{"formula": "BaMn3S4", "sg": "P2/c", "xc": "DFT (r2SCAN)", "computed electronic band gap [eV]": 1.61}
{"formula": "B2 AuMg", "sg": "Pm-3m", "case": "(221) slab", "xc": "DFT (r2SCAN)", "E_surf [J m⁻²]": 1.03}